With r2SCAN with HSE06 band edges, we obtain for Si-site P (PSi) in InCuSiS₄ (No. 82) (remark: further charges may be stable) a (+/-) thermodynamic transition level above the valence band edge of 2.15 eV and a (+/-) thermodynamic transition level below the conduction band edge of 0.57 eV.
With HSE06, we obtain for Zr-site vanadium in ZrK₂Si₃O₉ (No. 176) a (+/0) thermodynamic transition level above the valence band edge of 1.77 eV, a (+/0) thermodynamic transition level below the conduction band edge of 4.91 eV, a (0/-) thermodynamic transition level above the valence band edge of 3.43 eV, a (0/-) thermodynamic transition level below the conduction band edge of 3.25 eV, a (-/2-) thermodynamic transition level above the valence band edge of 6.09 eV and a (-/2-) thermodynamic transition level below the conduction band edge of 0.59 eV.
Calculations on a (1 0 0) slab of ScLiSi₂O₆ clinopyroxene (No. 15) (a half-occupied layer of O termination above O, Si, a half-occupied layer of O and LiSc) with r2SCAN yield a vertical relaxation of surface oxygen (negative towards the centre of the slab) of -1.75 Å.
Calculations on antisite O on the F sublattice (OF) in W₂Ag₃Na₃O₆F₆ (No. 148) with r2SCAN with HSE06 band edges (remark: further charges may be stable) yield a number of unpaired spins in charge state 0 of 1 and a number of unpaired spins in charge state -1 of 0.00.
With HSE06, we obtain for a Si-vacancy complex (SiC–VC) in diamond (C) a net spin moment at charge +1 of 1 Bohr magnetons, a net spin moment at charge 0 of 2 Bohr magnetons, a net spin moment at charge -1 of 1 Bohr magnetons and a net spin moment at charge -2 of 0 Bohr magnetons.
Calculations on a (0 0 1) slab of Se₂O₅ (No. 14) (O termination above O and Se, from the bulk band edges) with HSE06 yield an IP of 9.01 eV.
Calculations on the (110) surface of rock-salt YSe (Fm-3m) (ending in YSe over YSe) with r2SCAN yield a vertical relaxation of surface yttrium (negative towards the centre of the slab) of -0.23 Å and a vertical relaxation of surface selenium (negative towards the centre of the slab) of 0.12 Å.
Calculations on H at an interstitial site (Hᵢ) in Zn₃Mg₂SeS₄ (No. 119) (Δμ at the growth limit of lowest defect ΔH_f) with r2SCAN with HSE06 band edges yield a formation energy ΔE_f with the Fermi level at the center of the bandgap of 1.83 eV.
Calculations on a (0001) slab of CrTiC₂ (No. 194) (a half-occupied layer of Cr termination above C) with r2SCAN yield a vertical relaxation of surface chromium (negative towards the centre of the slab) of -0.31 Å.
Calculations on S-site N (NS) in ZrKCsS₃ (No. 15) (Wyckoff site 8f, x = 0.22, y = 0.04, z = 0.5) with HSE06 (remark: further charges may be stable) yield a (3+/+) thermodynamic transition level above the valence band edge of 0.39 eV, a (3+/+) thermodynamic transition level below the conduction band edge of 2.61 eV, a (+/-) thermodynamic transition level above the valence band edge of 1.09 eV and a (+/-) thermodynamic transition level below the conduction band edge of 1.91 eV.
With r2SCAN+rVV10, we obtain for a (2 0 1̄) slab of Sn₂Cd₂SbP₃ (No. 5) (a half-occupied layer of P termination above Cd, from the bulk band edges) an electron affinity of 4.57 eV.
Calculations on the (010) surface of Bi2Mo3O12 (P21/c) (ending in O over 5 O) with r2SCAN yield a vertical relaxation of surface oxygen (negative towards the centre of the slab) of 0.02 Å.
Calculations on Te-site F (FTe) in In₃BiTe₆ (No. 11) (on the 2e position, fractional coordinates 0.21, 0.25, 0.57) with HSE06 yield a (+/0) thermodynamic transition level above the valence band edge of 0.24 eV and a (+/0) thermodynamic transition level below the conduction band edge of 0.00 eV.
With r2SCAN, we obtain for a (1 0 2) slab of ErAsTe (No. 62) (As termination above Te, Te, As and Er, from the bulk band edges) (remark: 4f levels left out) an electron affinity of 4.74 eV.
With r2SCAN with HSE06 band edges, we obtain for Sr3Al2P4 (C2/c) a p-type pinning energy E_pin(p) − E_VBM of -0.10 eV and an n-type Fermi-level limit below the conduction band edge of -0.20 eV.
Calculations on B-site Be (BeB) in Tb₃WO₉B (No. 173) with r2SCAN with HSE06 band edges yield an emission linewidth at 300 K for electron capture by the 0 charge state of 0.77 eV.
With r2SCAN+rVV10, we obtain for C₂₆H₃₈CuN₄O₈ (No. 1) an E_exfol of 19.0 meV/Å², an E_exf per atom of 26 meV/atom, a vacuum level shift ΔE_vac across the layer of 2.26 eV and a net moment μ_net of the free-standing layer of 1 μB per formula unit.
Calculations on a (0 0 1) slab of double perovskite ReLa₂LiO₆ (2 O termination above LiRe, from the bulk band edges) with HSE06 yield an IP of 6.20 eV.
With DD-RSH-CAM, we obtain for Sb-site Sn (SnSb) in IrSb₂ (No. 14) (on the 4e position, fractional coordinates 0.35, 0.13, 0.62) a (0/-) thermodynamic transition level above the valence band edge of 0.00 eV and a (0/-) thermodynamic transition level below the conduction band edge of 0.54 eV.
Calculations on K migration by the interstitial mechanism in BN (hexagonal, charge +1) with RPA+ on HSE06's orbitals (remark: this method missed its lab check) yield a barrier height for (0 0 1) in-plane migration of 0.14 eV.
With r2SCAN, we obtain for a (0001) slab of Ir₂CaO₆ (No. 162) (3 O termination above 2 Ir and, on the other side, Ca termination above 3 O) an avg. surface energy γ_s of 0.92 J m⁻² and a mean tensile surface stress averaged over in-plane directions of -3.3 N/m.
With r2SCAN, we obtain for the (110) surface of Y2Pd2In (P4/mbm) (ending in half a plane of In over Y) a surface energy per unit area of 1.37 J m⁻².
With r2SCAN, we obtain for a neutral Co vacancy in Co3Pt5 (P4/mmm) (site 2h at 0.5 0.5 0.38, Co-rich) a formation energy E_f of 1.42 eV.
With r2SCAN, we obtain for PtYP (No. 187) a DOS at E_F with SOC of 0.36 per eV per atom and an E_coh (SOC) of 5.71 eV atom⁻¹.